{"compound": "cubic scandium tin oxide Sc6Sn2O", "space_group": "Fm-3m, cubic", "method": "HSE06", "formation enthalpy [eV/atom]": -1.0}